Calculated properties

According to HSE, Rb substituting for K (site 1 of 2) in K2GeSe3 (P-1) (1 in 12) has a calculated largest energy gap near the Fermi level of 2.682 eV and a calculated E_gap (HOMO-LUMO) of 2.682 eV.